First-principles data

We ran GGA-PBEsol on Ti4SnC2P (P-6m2) and found that its theoretical band gap is 0.0 eV.
We ran HSEsol on monoclinic HfNb5C4(1 0 0) surface (C2/m, No. 12) (slab thickness = 6.6 Å) and found that its theoretical band gap is 0.0 eV.
We ran HSE12s+SOC on the (100) surface of Cu2HfS3 (P21/m) (12.1 Å film) and found that its theoretical band gap is 1.6 eV.
We ran r²SCAN+SOC on the (010) surface of CaZr5N6 (C2/m) (4.9 Å film) and found that its theoretical band gap is 0.0 eV.
When orthorhombic YbAuIn2(0 0 1) surface (Cmcm, No. 63) (slab thickness = 3.8 Å) is calculated with r²SCAN (remark: 4f levels left out), the theoretical band gap is 0.0 eV.
When monoclinic In3GaAl2As6 (Cm, No. 8) is calculated with LDA, the theoretical band gap is 0.2 eV.
When HfGeS (P4/nmm) is calculated with HSE, the theoretical band gap is 0.0 eV.
When monoclinic Mg2GaGe(0 1 0) surface (P21/m, No. 11) (slab thickness = 6.0 Å) is calculated with r²SCAN, the theoretical band gap is 0.0 eV.